orthorhombic Si<sub>2</sub>CGe [Pmc2<sub>1</sub>], neutral v<sub>Ge</sub> (site 2 of 2), 32-atom cell, from the pure elements by DFT-PBEsol -> formation energy E<sub>f</sub> 0.33 eV
orthorhombic AlSc<sub>2</sub>P<sub>3</sub> [C222] by PET-OMAD-S (machine-learned potential) -> average volume per atom 23.7 Å³/atom
orthorhombic PtIr<sub>5</sub>Mo<sub>2</sub> [Amm2], neutral v<sub>Mo</sub> (site 1 of 2), 32-atom cell by SCAN+rVV10 -> density of states N(E) averaged over approximately E<sub>F</sub> ± 0.4 eV 0.585 states/eV per atom
Bi2S2Se, neutral Bi-on-S antisite in a sheet, 35-atom cell, from the pure elements by DFT-PBEsol -> formation energy E<sub>f</sub> 1.65 eV
(010)-oriented R-niobium(V) oxide surface, 7.6 Å film by HSE03 -> ionization energy 7.43 eV; vs experiment: Nb2O5 (phase not stated): ionisation energy 7.79 eV
hexagonal AgAu<sub>2</sub>Y<sub>3</sub>Cd<sub>3</sub> [P-62m] by DFT-PBEsol -> density of states N(E) averaged over approximately E<sub>F</sub> ± 0.4 eV 0.656 states/eV per atom, ω<sub>max</sub>(Γ) of the simulation cell 166.9 cm-1
tetragonal lithium gallium oxide (LiGaO<sub>2</sub>) [I-42d], (110) facet, 7.9 Å film by DFT-HSE06 -> ionization energy 7.31 eV
WRh2Al [P4/mmm] by DFT-r2SCAN -> density of states N(E) averaged over approximately E<sub>F</sub> ± 0.4 eV 0.350 states/eV per atom, isotropic shear modulus μ (Hill approximation) 154.1 GPa, VRH-averaged elastic modulus E 386.9 GPa, single-crystal elastic constant C11 521.0 GPa, single-crystal elastic constant C12 109.5 GPa, single-crystal elastic constant C13 178.2 GPa